Simulation summary

* TiO2 (P42/mnm), rutile-type structure, shear on (010) along [001], other stresses relaxed: DFT-r2SCAN (remark: past the first instability in r2SCAN) shortest Ti–O bond length at peak stress among bonds present in the unstrained crystal 1.84 angstrom, d_max(Ti–O) at peak stress over pairs that are neighbors at zero strain 2.14 angstrom
* CoCl2 adsorbed on the mixed aluminum/cobalt-terminated (110) face of CoAl already covered with 6.6 hydrogen atoms per square nanometer, simulation cell of 0.91 nm² in the surface plane: RPBE//rev-vdW-DF2 (remark: the same calculation in rev-vdW-DF2 missed its lab check on clean surfaces; it may split as it lands) adsorption energy difference from the bare surface (positive if weaker) 0.12 eV
* Mo (Im-3m), ordered alloy with P substituting for 1 of 16 Mo atoms, uncharged Mo15P ordered cell, symmetry Pm-3m, pulled along [100] under uniaxial stress: DFT-r2SCAN bond length d of the most stretched Mo–Mo pair at a tensile strain of 12.5% 3.554 angstrom, bond length d of the most stretched Mo–Mo pair at a tensile strain of 15% 3.659 angstrom
* alpha-quartz SiO2 (P3221), Te-on-O substitution (TeO), charge +1, spin 1/2, about C1 symmetry, nucleus: O with 2 Si at 1.59 to 1.63 Å, 3.19 Å from the atom with the most spin: r2SCAN on HSE06 geometries (remark: in a test radical the isotropic part was over 25% off the all-electron value) isotropic ¹⁷O hyperfine constant A_iso -1.66 MHz, electron–nuclear dipolar coupling constant T for ¹⁷O (A∥ = A_iso + 2T) -3.07 MHz
* zinc-blende GaAs (F-43m), Pd on Ga's site, charge -1, spin 1, about C3v symmetry, nucleus: As with 3 Ga at 2.41 Å and 1 Pd at 2.46 Å, 2.46 Å from the atom with the most spin: DFT-HSE06 (remark: the ground state is unsure; sensitive to the k-mesh; rough, as it's sensitive to the k-mesh; the isotropic part lacks core polarization; in a test radical the isotropic part was over 25% off the all-electron value) A_iso(⁷⁵As) -22.3 MHz, ⁷⁵As anisotropic hyperfine constant b (A∥ = a + 2b) -2.58 MHz
* β-Si3N4(0001) surface with 6.0 NH2 and 6.0 NH groups per nm², C atom (in C2H10HfN3; bonded to 3 H and N; one of 2 alike) of the adsorbed product of the step N-Hf(NH2)(NMe2)2* + NH3 → N-Hf(NH2)2(NMe2)* + HNMe2 (earlier: Hf(NMe2)4 binds at N-H and loses NMe2 as HNMe2, then NH3 replaces the grafted group's NMe2 with NH2, releasing HNMe2), θ = 0.67 nm⁻²: PBEsol ΔSCF on r2SCAN+rVV10 geometries (remark: not checked against measurements; the product may have lower forms) C 1s CLS referenced to C bonded to 3 H and N in free Hf(NMe2)4, average of 8 like atoms -1.77 eV
* sodium-doped ZrO2, antipolar orthorhombic phase (Pbca), 6.25% of cation sites doped, 4.69% of oxygen sites vacant as compensation, zero stress, one Zr30Na2O61 special quasirandom structure (SQS): DFT-r2SCAN (remark: not checked against measurements) calculated band gap E_g (counting any defect levels) 4.2 eV
* In-Ga-Zn oxide (amorphous, 4:1:1 metal atomic ratio), In atom (bonded to 5 O; 2.45 Å from the defect) at an O vacancy (charge 0; the missing O was bonded to 4 In; nearest metals In at 1.8 Å, In at 2.0 Å, In at 2.4 Å, In at 2.7 Å and In at 3.6 Å): HSE06 on r2SCAN geometries (remark: such values missed their lab check, which had only other elements; a learned potential made the glass; it may ionize in a larger cell; the sign means little, as η is near 1) ¹¹⁵In quadrupolar coupling constant C_Q -259 MHz